Calculated properties

Within PBE0-D3(BJ)/SMD//B3LYP-D4, the aqueous-phase reaction between H$_{2}$O$_{2}$ and Sn(OH)$_{3}$(OGa(OH)$_{2}$(H$_{2}$O)) producing Ga(OH)$_{2}$(OOH)(H$_{2}$O) and Sn(OH)$_{4}$ (1 M in pure H2O, no dissociation, no explicit solvent waters) (remark: checked against only a few measurements) is found to have a change in Gibbs energy on reaction at 25 °C of 12.7 kJ mol⁻¹.